Calculated properties

β-Nb2C, substitutional Mn impurity at the Nb site, 1 out of 18 / DFT (LDA) / electronic density of states near the Fermi level (within about 0.4 eV) 0.510 states/eV per atom / spin polarization ratio near the Fermi energy 0.93 % / net magnetic moment of the simulation cell (spin only) 0.780 μB / maximum local spin moment 1.077 μB